crystal  space group  case  method  remark  result
Nb2S2TeSe  R3m  1 + 1 superlattice  rev-vdW-DF2  -  electronic density of states near the Fermi level (within about 0.4 eV) 0.748 states/eV per atom
potassium hexachlorotellurate(IV)  Fm-3m  -  LDA  -  formation energy -1.46 eV atom⁻¹
tantalum(IV) selenide  -  2D slab, 2L, θ = 180°, Se atop Ta  LDA  -  work function φ 5.67 eV
FeCoPtNi  Pmmm  -  GGA-PBEsol  -  atomic volume 11.9 A^3/atom
PtCd2Zn  Pmm2  -  r²SCAN  -  electronic density of states near the Fermi level (within about 0.4 eV) 0.315 states/eV per atom
Li2Ag4SnGe  P4/nmm  (2+2) SL  vdW-DF-C09  -  electronic density of states near the Fermi level (within about 0.4 eV) 0.237 states/eV per atom
SrCo2As2  I4/mmm  -  LDA  -  magnetic moment per atom 0.19 Bohr magnetons per atom
ordered In0.5Ga0.5S  -  2D slab, bilayer, 0° twist, S at the hollow site  LDA  -  calculated Eg (direct) 1.349 eV
Ga4PAsBi2  Cm  -  PET-OMat-S (machine-learned potential)  -  Debye temperature ΘD from the average sound velocity 218.6 K
ScSbTe3  -  2D slab  r²SCAN+D3(BJ)  doubtful  E_vac − E_CBM 3.45 eV
Cd2MgZnTe4  I-4  (1+1) SL  GGA-PBEsol  -  harmonic average of the effective mass of holes over crystal directions 0.218 mₑ
NbOS  -  2D slab, 2L, θ = 180°, O atop Nb  r²SCAN  -  calculated VBM–CBM gap 0.00 eV
IrCu3  R-3m  -  GGA-PBE  -  electronic density of states near the Fermi level (within about 0.4 eV) 0.602 states/eV per atom
Fe2SbSe  P-6m2  -  HSE  -  magnetic moment per atom 1.14 Bohr magnetons per atom
gallium monotelluride  -  2D slab, 2L, θ = 180°, Te atop Ga  MACE-MPA-0+D3(BJ) (machine-learned potential)  -  interlayer binding energy Eb of the two sheets 0.281 J/m²
TaInSeS  Pmc21  (2+2) SL  GGA-PBEsol  -  formation energy -0.80 eV atom⁻¹
niobium(IV) carbide  P-6m2  -  r²SCAN  -  electronic density of states near the Fermi level (within about 0.4 eV) 0.715 states/eV per atom
Y2TaNbO8  P-1  (2+2) SL  SCAN  doubtful  CBM effective mass 4.10 mₑ
Cd2Zn2TeSe2S  R3m  (1+1) SL  Stillinger-Weber (force field)  -  atomic volume 25.8 A^3/atom
Sb2Se2Te  -  2D slab, bilayer, parallel stacking, Se over Te  LDA  doubtful  E_vac − E_VBM 4.57 eV
CoPd  P-6m2  -  PET-OMat-S (machine-learned potential)  -  atomic volume 13.4 A^3/atom
Mn6InGaC2  Fm-3m  (1+1) SL  PET-OMat-S (machine-learned potential)  -  Voigt–Reuss–Hill shear modulus 67.30 GPa; Young's modulus (Voigt–Reuss–Hill average) 171.9 GPa; Poisson's ratio from the Hill-averaged bulk and shear moduli 0.278; isotropic aggregate VP 5.314 km/s; aggregate shear-wave velocity VS 2.949 km/s; Debye temperature ΘD from the average sound velocity 432.6 K
MnFePtNi  P4mm  -  GGA-PBEsol  -  electronic density of states near the Fermi level (within about 0.4 eV) 0.939 states/eV per atom; spin polarization near the Fermi level -26.11 %; maximum spin magnetic moment on a single atom 3.366 Bohr magnetons
BiSbTe3  -  sheet  PET-OMAD-S+D3(BJ) (machine-learned potential)  -  formation energy -0.02 eV atom⁻¹